r²SCAN+rVV10 gives C16H14N4O6 [C2/c, monoclinic] an E(VB) − E(VB−1) of 0.00 eV.

r²SCAN+rVV10 gives Cs3BiO3 [P213, cubic] an E(VB) − E(VB−1) of 0.00 eV.

r²SCAN+rVV10 predicts that SrCaSn2Br8 [P2/m, monoclinic] has an E(VB) − E(VB−1) of 0.02 eV.

r²SCAN+rVV10 predicts that Cs3SiS3 [C2/m, monoclinic] has an E(VB) − E(VB−1) of 0.38 eV.

r²SCAN predicts that Nd4O4Se3 [Amm2, orthorhombic] has an E(VB) − E(VB−1) of 0.07 eV.

r²SCAN predicts that Y3Au3Sb4 [I-43d, cubic] has an E(VB) − E(VB−1) of 0.00 eV.

r²SCAN gives Bi2O2S [C2/c, monoclinic] an E(VB) − E(VB−1) of 0.31 eV.

r²SCAN+rVV10 gives C5H11NO [P21/c, monoclinic] an E(VB) − E(VB−1) of 0.00 eV.

r²SCAN+rVV10 predicts that C14H14OSe [P-1] has an E(VB) − E(VB−1) of 0.02 eV.

r²SCAN+rVV10 predicts that Rb4BeSb2 [R-3m, rhombohedral] has an E(VB) − E(VB−1) of 0.00 eV.

r²SCAN+rVV10 gives BaLaCuTe2Se [Cmcm, orthorhombic] an E(VB) − E(VB−1) of 0.01 eV.

r²SCAN gives RbK3(NO3)4 [R32, rhombohedral] an E(VB) − E(VB−1) of 0.08 eV.

r²SCAN gives Ag7TaS6 [Cm, monoclinic] an E(VB) − E(VB−1) of 0.25 eV.

r²SCAN+rVV10 gives TlLaGeS4 [P21/m, monoclinic] an E(VB) − E(VB−1) of 0.05 eV.

r²SCAN+rVV10 predicts that C6H4ClIO [P21/c] has an E(VB) − E(VB−1) of 0.00 eV.

r²SCAN+rVV10 gives K2Na2CeS4 [C2/m] an E(VB) − E(VB−1) of 0.00 eV.